Formula; Space group; Method; Remark; Result; experiment
Al (111) [Fm-3m] deposited on SiO2 (110) [I-42d]; -; r²SCAN+rVV10 with HSE06 band edges; this method failed a lab check: a barrier's change between two metals on one substrate; "electron barrier 3.38 eV; hole barrier 4.45 eV"; Al on SiO2 (amorphous): Schottky barrier for electrons 3.2 eV (film, zero oxide field, internal photoemission)
ZrO2 (111) [Fm-3m]/Ba3As2O8 (0001) [R-3m] interface; -; r²SCAN+rVV10 with HSE06 band edges; -; "valence offset (film less substrate) 0.531 eV; conduction offset (film less substrate) -0.744 eV"; -
As2Se3 (010) [P21/c] with a Li3TaO4 (001) [C2/c] overlayer; -; r²SCAN+rVV10; -; "work of separation 0.371 J/m²; shortest distance across 2.78 Å; interface dipole 0.168 eV"; -
Ama2 Sr2SnS4(010) on F-43m GaAs(110); -; r²SCAN+rVV10; -; "work of separation 0.705 J/m²; shortest distance across 2.45 Å; interface dipole -1.48 eV"; -
SrGeSe2; Pnma, #62; r²SCAN+rVV10; -; volume 28.1 Å³/atom; -
LaCd (110) [Pm-3m] with a MoSi2 (110) [I4/mmm] overlayer; -; r²SCAN+rVV10; -; "work of separation 2.54 J/m²; shortest distance across 2.75 Å; contact potential 0.876 eV"; -
SrPd2 (111) [Fd-3m] with a TiSi2 (010) [Fddd] overlayer, lattice match 2; -; r²SCAN+rVV10; -; "work of separation 2.29 J/m²; shortest distance across 2.29 Å; contact potential 1.68 eV"; -
AlInAs2 (001) [P-4m2] [zincblende (100)] with an Al2O3 (100) [C2/m] overlayer; -; r²SCAN+rVV10; -; "work of separation 0.515 J/m²; shortest distance across 2.36 Å; interface dipole -0.461 eV"; -